zinc-blende CuCl (F4̄3m) by r²SCANh → TO(Γ) frequency 158 cm⁻¹ [experimental value: zone-centre TO phonon 156 cm⁻¹]
perovskite KMgF₃ (Pm3̄m) by rev-vdW-DF2 (remark: the highest polar mode's) → TO(Γ) frequency 458 cm⁻¹